When an In atom (bonded to 6 O; 3.82 Å from the defect) at an O vacancy (charge 0; the missing O was bonded to 1 In and 2 Zn; nearest metals Zn at 1.6 Å, Zn at 1.6 Å, In at 1.8 Å, In at 3.1 Å and In at 3.6 Å) in amorphous In-Zn-O with In:Zn = 5:1 is calculated with DFT (r2SCAN) (remark: such values missed their lab check, which had only other elements; a learned potential made the glass), the C_Q(¹¹⁵In) is -231 MHz and the EFG asymmetry parameter η is 0.83.
When an In atom (bonded to 5 O; to 6 O without the defect; 2.75 Å from the defect) at an O vacancy holding one H (charge -1; as H on metal; the missing O was bonded to 3 In and 1 Zn; nearest metals In at 2.0 Å, In at 2.0 Å, Zn at 2.3 Å, In at 2.7 Å and Zn at 3.2 Å) in amorphous mixed oxide of indium, gallium and zinc in the atomic proportions 4:2:3 is calculated with LAK on r2SCAN geometries (remark: such values missed their lab check, which had only other elements; a learned potential made the glass; it may ionize in a larger cell; metals trap two of the electrons, and in HSE06 such forms are almost never as stable as charge +1), the C_Q(¹¹⁵In) is -157 MHz.